PBEsol gives rutile-type TiO$_{2}$ ((110) film at +2% biaxial strain, space group Ima2, the ideal rutile cell's axes a ≤ b) (remark: the same calculation in PBEsol on the r2SCAN+rVV10 structure missed its lab check) an aa component of the electronic dielectric tensor of 6.97, an ε$_{∞}$ along b of 6.97 and a high-frequency dielectric constant along c of 8.46.
LDA gives a perovskite (SrTiO$_{3}$)_8 cell with 1 O missing and In occupying 2 of the Ti positions (lowest-energy configuration found, zero stress, space group P1, pseudocubic axes with a ≤ b ≤ c) (remark: the same calculation in PBEsol on the r2SCAN+rVV10 structure missed its lab check) an aa component of the electronic dielectric tensor of 5.47, an ε$_{∞}$ along b of 5.28 and a high-frequency dielectric constant along c of 5.37.
PBEsol gives a (111) SrTiO$_{3}$/LaAlO$_{3}$ perovskite SL (1/1 cation-layer stacking, stress-free, I-4 symmetry, a$_{pc}$ ≤ b$_{pc}$ ≤ c$_{pc}$) (remark: the same calculation in PBEsol on the r2SCAN+rVV10 structure missed its lab check; its symmetry isn't settled) an aa component of the electronic dielectric tensor of 5.18, an ε$_{∞}$ along b of 5.18 and a high-frequency dielectric constant along c of 5.30.
LDA predicts that Y-doped rutile TiO$_{2}$ with 2 Y replacing Ti and 1 O vacancy per 8 formula units (epitaxial (110) film at 0% biaxial strain, lowest in energy of the configurations tested, Imm2, referred to ideal rutile axes, a ≤ b) (remark: the same calculation in PBEsol on the r2SCAN+rVV10 structure missed its lab check; for one orientation of the dopants) has an aa component of the electronic dielectric tensor of 5.41, an ε$_{∞}$ along b of 5.41 and a high-frequency dielectric constant along c of 6.00.
PBEsol on r2SCAN+rVV10 geometries predicts that Dy-substituted anatase TiO$_{2}$ with 2 Dy on the Ti sublattice and 1 vacancy on the O sublattice per 8 f.u. (stress-free P1 structure, lowest-energy arrangement identified, parent anatase axes, a ≤ b) (remark: this method missed its lab check; the anatase cell is probably only metastable; the anatase cell is partly reconstructed) has an aa component of the electronic dielectric tensor of 5.29, an ε$_{∞}$ along b of 5.11 and a high-frequency dielectric constant along c of 5.32.
PBEsol on r2SCAN+rVV10 geometries predicts that Sn-substituted rutile TiO$_{2}$ (1 Sn_Ti per 8-f.u. cell) (coherent (110) epilayer on RuO$_{2}$, C2/m symmetry, axes referred to the ideal rutile cell, a ≤ b) (remark: this method missed its lab check) has an aa component of the electronic dielectric tensor of 7.02, an ε$_{∞}$ along b of 7.02 and a high-frequency dielectric constant along c of 8.05.
PBEsol gives perovskite SrTiO3 with 3 Ba for Sr in 4 formula units (lowest arrangement found, (001) film at -3% biaxial strain, space group P4mm, pseudocubic axes a ≤ b) (remark: the same calculation in PBEsol on the r2SCAN+rVV10 structure missed its lab check; for one orientation of the dopants) an aa component of the electronic dielectric tensor of 6.18, an ε$_{∞}$ along b of 6.18 and a high-frequency dielectric constant along c of 5.25.
LDA gives perovskite (BaTiO$_{3}$)_8 containing 1 substitutional Ca at Ba positions (stress-free, space group Cm, pseudocubic axes a ≤ b ≤ c) (remark: the same calculation in PBEsol on the r2SCAN+rVV10 structure missed its lab check; functionals give different space groups) an aa component of the electronic dielectric tensor of 6.41, an ε$_{∞}$ along b of 6.41 and a high-frequency dielectric constant along c of 5.97.
PBEsol on r2SCAN+rVV10 geometries gives a MgO/BeO superlattice (rock salt, (111) orientation) (alternating 4 and 2 cation layers, stress-free, space group P1, pseudocubic axes with a ≤ b ≤ c) (remark: this method missed its lab check; the rock-salt cell is partly reconstructed; functionals give different space groups) an aa component of the electronic dielectric tensor of 3.17, an ε$_{∞}$ along b of 3.17 and a high-frequency dielectric constant along c of 3.17.
PBEsol on r2SCAN+rVV10 geometries predicts that Ga-doped rutile TiO$_{2}$ with 2 Ga replacing Ti and 1 O vacancy per 8 formula units ((001) film, biaxial strain ε = 0%, minimum-energy configuration among those sampled, Cm space group, ideal rutile coordinates with a ≤ b) (remark: this method missed its lab check) has an aa component of the electronic dielectric tensor of 6.11, an ε$_{∞}$ along b of 6.11 and a high-frequency dielectric constant along c of 7.01.
PBEsol predicts that rutile-type TiO$_{2}$ ((101) film strained 50% of the way to the lattice of RhO2, space group P21/c, the ideal rutile cell's axes) (remark: the same calculation in PBEsol on the r2SCAN+rVV10 structure missed its lab check) has an aa component of the electronic dielectric tensor of 7.46, an ε$_{∞}$ along b of 7.35 and a high-frequency dielectric constant along c of 8.81.
LDA predicts that rutile-type TiO$_{2}$ (C2/c phase, (111) film at 25% of the coherency strain on MoO$_{2}$, ideal rutile frame with a ≤ b) (remark: the same calculation in PBEsol on the r2SCAN+rVV10 structure missed its lab check) has an aa component of the electronic dielectric tensor of 7.23, an ε$_{∞}$ along b of 7.23 and a high-frequency dielectric constant along c of 8.81.
LDA predicts that rutile-type TiO$_{2}$ (C2/m phase, (111) film at 50% of the coherency strain on RuO$_{2}$, ideal rutile frame with a ≤ b) (remark: the same calculation in PBEsol on the r2SCAN+rVV10 structure missed its lab check; its symmetry isn't settled) has an aa component of the electronic dielectric tensor of 7.49, an ε$_{∞}$ along b of 7.49 and a high-frequency dielectric constant along c of 8.81.
PBEsol gives Sr$_{2}$TiO$_{4}$ in the Ruddlesden-Popper structure ((001) film clamped to the lattice of LaNiO3, space group I4/mmm, the ideal Ruddlesden-Popper cell's axes a ≤ b) (remark: the same calculation in PBEsol on the r2SCAN+rVV10 structure missed its lab check) an aa component of the electronic dielectric tensor of 5.19, an ε$_{∞}$ along b of 5.19 and a high-frequency dielectric constant along c of 4.80.
PBEsol on r2SCAN+rVV10 geometries gives LaScO$_{3}$ (perovskite) (orthorhombic Pnma film, (110) epitaxy, isotropic in-plane strain +2%, pseudocubic axes b ≥ a) (remark: this method missed its lab check) an aa component of the electronic dielectric tensor of 5.12, an ε$_{∞}$ along b of 5.12 and a high-frequency dielectric constant along c of 4.97.
PBEsol gives (In, Sb) co-doped anatase TiO$_{2}$ (2 In_Ti + 2 Sb_Ti in 8 f.u.) (stress-free P2221 structure, lowest-energy arrangement identified, parent anatase axes, a ≤ b) (remark: the same calculation in PBEsol on the r2SCAN+rVV10 structure missed its lab check) an aa component of the electronic dielectric tensor of 5.11, an ε$_{∞}$ along b of 5.11 and a high-frequency dielectric constant along c of 5.11.
PBEsol gives rutile TiO2 ((111) film strained 25% of the way to the lattice of SnO2, space group C2, the ideal rutile cell's axes a ≤ b) (remark: the same calculation in PBEsol on the r2SCAN+rVV10 structure missed its lab check; its symmetry isn't settled) an aa component of the electronic dielectric tensor of 7.03, an ε$_{∞}$ along b of 7.03 and a high-frequency dielectric constant along c of 8.69.
PBEsol on r2SCAN+rVV10 geometries gives perovskite CaTiO3 with 6 Y for Ca and 6 Al for Ti in 8 formula units (one quasi-random cell, stress-free, space group Pm, pseudocubic axes a ≤ b ≤ c) (remark: this method missed its lab check) an aa component of the electronic dielectric tensor of 4.60, an ε$_{∞}$ along b of 4.63 and a high-frequency dielectric constant along c of 4.54.